tetragonal SrAg2BS4 [I-42m]; r²SCAN; R(450 nm): 16 %; R(550 nm): 11 %; R(633 nm): 11 %; R(650 nm): 11 %
hexagonal HfCo6Ge6 [P6/mmm]; r²SCAN; imaginary part of the interband dielectric function at 3 eV: 14; imaginary part of the interband dielectric function at 5 eV: 15
tetragonal FeIr6Ga [P4/mmm]; r²SCAN; mean atomic volume: 14.0 Å3/atom
orthorhombic Ta3W2Mo [Cmmm]; r²SCAN; R(450 nm): 49 %; R(550 nm): 48 %; R(633 nm): 54 %; R(650 nm): 56 %
AuSn [Fddd]; r²SCAN; EFG Vzz (Sn): 5.40 ×10²¹ V/m²; (Vxx − Vyy)/Vzz at the Sn site: 0.52
monoclinic AgCuF4 [C2/c]; HSE; computed smallest direct gap: 1.28 eV; computed band gap including spin-orbit coupling: 1.17 eV
orthorhombic CsMgAuSe2 [Cmme]; r2SCAN+rVV10; ΔEf: -1.13 eV atom⁻¹
cubic strontium magnesium molybdenum oxide [Fm-3m]; r²SCAN; density of states effective mass for electrons: 3.5 m₀; effective density of states in the conduction band at 300 K: 1.6e+20 per cm³; energy separation to the next conduction band: 0.50 eV; hole mass: 2.0 m₀; effective hole mass for density of states calculations: 5.7 m₀; NV (300 K): 3.4e+20 per cm³